* Al-site Cu at the [1-10] symmetric tilt Σ3 (111) grain boundary in CsCl-type NiAl, Γ = 1/0.57 atoms/nm²: DFT (PBEsol) (remark: not checked against measurements) energy of the solute at its most stable segregation site minus that on a substitutional site in bulk NiAl 0.00 eV